{"compound": "Ag2Ta4O11", "space_group": "R-3c", "system": "Cl on O's site, site 36f at 0.03 0.28 0.53", "method": "r²SCAN with HSE06 band edges", "remark": "further charges may be stable", "unpaired electrons (charge +1)": 0.00, "unpaired electrons (charge 0)": 1}
{"compound": "Ba2Zn3As2O2", "space_group": "I4/mmm", "system": "(103) surface, ending in half a plane of ZnO over BaZn, from the bulk band edges", "method": "r²SCAN", "electron affinity [eV]": 2.74}
{"compound": "(101̄)-oriented AuAsO₄ surface", "space_group": "C2/c", "system": "top layer O, then O and AuAs, from the bulk band edges", "method": "HSE", "ionization energy [eV]": 9.45}
{"compound": "BiTaO4", "space_group": "Pnna", "system": "N on O's site, site 8e at 0.08 0.1 0.91, in the growth that favours it most", "method": "r²SCAN with HSE06 band edges", "remark": "further charges may be stable", "formation energy with Fermi level in mid gap [eV]": 2.67}
{"compound": "Ba₈Pt₃As", "space_group": "R3̄m", "method": "r²SCAN+rVV10", "exfoliation energy [meV/Å²]": 33.1, "exfoliation energy [meV/atom]": 205, "layer states at Fermi level [per eV per atom]": 0.90, "layer work function [eV]": 2.61, "layer net moment [μB per formula unit]": 2.66}
{"compound": "HgCdTe₂", "space_group": "P4̄m2", "system": "N_Te, optimal growth conditions for forming the defect", "method": "r²SCAN+rVV10 with HSE06 band edges", "formation energy with Fermi level at valence band top (charge +1) [eV]": 4.47, "formation energy with Fermi level at valence band top (charge 0) [eV]": 4.16, "formation energy with Fermi level at valence band top (charge -1) [eV]": 4.18}
{"compound": "TaI₂Cl₃", "space_group": "P1̄", "system": "W_Ta", "method": "r²SCAN+rVV10 with HSE06 band edges", "transition level above valence band (+1/0) [eV]": 0.76, "transition level below conduction band (+1/0) [eV]": 1.68, "transition level above valence band (0/-1) [eV]": 2.04, "transition level below conduction band (0/-1) [eV]": 0.40}
{"compound": "Cd₂ZnS₃", "space_group": "Imm2", "system": "Er_Cd, optimal growth conditions for forming the defect", "method": "r²SCAN with HSE06 band edges", "formation energy with Fermi level at valence band top (charge +1) [eV]": -0.69, "formation energy with Fermi level at valence band top (charge 0) [eV]": 1.65}
{"compound": "(100)-oriented Rb₂PdH₄ surface", "space_group": "P4₂/mnm", "system": "top layer H, then Rb₂PdH₂, from the bulk band edges", "method": "HSE", "electron affinity [eV]": 1.23}
{"compound": "(100)-oriented Sr₂BN₂F surface", "space_group": "Pnma", "system": "top layer Sr, then F", "method": "r²SCAN", "surface energy [J/m2]": 1.04}
{"compound": "Bi2O2Se", "space_group": "C2/c", "system": "Bi on Se's site", "method": "HSE", "remark": "further charges may be stable", "transition level above valence band (+3/+1) [eV]": 1.22, "transition level below conduction band (+3/+1) [eV]": 0.39, "transition level above valence band (+1/-1) [eV]": 1.27, "transition level below conduction band (+1/-1) [eV]": 0.34}
{"compound": "Ti2Si", "space_group": "I4/mcm", "system": "(100) surface, ending in half a plane of Si over Ti", "method": "r²SCAN", "work function [eV]": 4.09}
{"compound": "Ca7NbSi2N9", "space_group": "P21/m", "system": "(101) surface, ending in N over Ca, from the bulk band edges", "method": "r²SCAN", "electron affinity [eV]": 1.26}
{"compound": "Cu2Hg0.75Co0.25SnS4", "space_group": "I-42m", "system": "random alloy", "method": "r²SCAN", "volume [Å³/atom]": 20.8}
{"compound": "orthorhombic Ni₂Si", "system": "Cu as a dilute alloying solute", "method": "r²SCAN", "remark": "it replaces Si", "heat of solution at saturation [eV]": 0.13, "change of volume [Å³ per solute atom]": 0.3}
{"compound": "3C-SiC", "space_group": "F4̄3m", "system": "Si-vacancy-assisted migration of Si-site Te, +1 charge state, unpaired electrons: 1", "method": "r²SCAN", "migration barrier (in all three dimensions) [eV]": 5.67, "top of the highest hop in which the guest moves [eV]": 4.69}
{"compound": "(103)-oriented Ag₂Zn surface", "space_group": "I4/mmm", "system": "top layer Ag₂Zn, then Ag₂Zn", "method": "r²SCAN", "outer atoms move out from slab middle (Ag) [Å]": -0.02, "outer atoms move out from slab middle (Zn) [Å]": 0.07}
{"compound": "zinc-blende BN", "system": "Au diffusing interstitially, +1 charge state", "method": "HSE", "remark": "this method missed its lab check", "migration barrier (in all three dimensions) [eV]": 3.62}
{"compound": "(110)-oriented cubic ZrN surface", "system": "top layer ZrN, then ZrN", "method": "r²SCAN", "surface energy [J/m2]": 2.81}
{"compound": "(001)-oriented Co₅Al₄Si surface", "space_group": "P4/mmm", "system": "top layer Co, then Si and, on the other side, top layer Al, then Co, Al, Co, Al and Co", "method": "r²SCAN", "mean surface energy [J/m²]": 2.58, "mean tensile surface stress averaged over directions [N/m]": 1.5}
{"compound": "As₂Se₂S", "space_group": "C2/m", "system": "V_Se, 4i site at (0.48, 0, 0.72), under the growth conditions most favorable for the defect", "method": "r²SCAN+rVV10 with HSE06 band edges", "remark": "further charges may be stable", "formation energy with Fermi level at valence band top (charge +2) [eV]": 0.00, "formation energy with Fermi level at valence band top (charge +1) [eV]": 0.69, "formation energy with Fermi level at valence band top (charge 0) [eV]": 1.18, "formation energy with Fermi level at valence band top (charge -1) [eV]": 1.96, "formation energy with Fermi level at valence band top (charge -2) [eV]": 2.18}
{"compound": "β-Si₃N₄", "system": "Hf_Si–C_N center", "method": "PBE0", "binding energy (positive if they attract) (C_N(+1) + Hf_Si(0) → C_N–Hf_Si(+1)) [eV]": -0.43, "binding energy (positive if they attract) (C_N(0) + Hf_Si(0) → C_N–Hf_Si(0)) [eV]": -0.56, "binding energy (positive if they attract) (C_N(-1) + Hf_Si(0) → C_N–Hf_Si(-1)) [eV]": -0.30}
{"compound": "CaTi₄O₈", "space_group": "P1̄", "method": "r²SCAN+U", "net moment [μB/atom]": 0.00}
{"compound": "(110)-oriented ZnGaON surface", "space_group": "Pca2₁", "system": "top layer ZnO, then GaN, from the bulk band edges", "method": "HSE", "electron affinity [eV]": 3.91}